Crystal, Symmetry, Method, Incompressibility [GPa], measured
zinc vanadium oxide Zn2V3O8, P31c, r2SCAN+U, 157, -
tungsten iron boride WFeB, Pnma, r2SCAN, 287, -
Mg4Cu intermetallic, I4/m, r2SCAN, 48, -
Th4Ge3N2, C2/m, r2SCAN+rVV10, 75, -
hcp Al, -, r2SCAN, 89, Al (Fm-3m): bulk modulus 70 GPa (typical value)
Y5Pd2 intermetallic, C2/c, r2SCAN, 55, -
epsilon-TiO, -, r2SCAN+rVV10, 239, -
Sr2CuSn6, Amm2, r2SCAN+rVV10, 47, -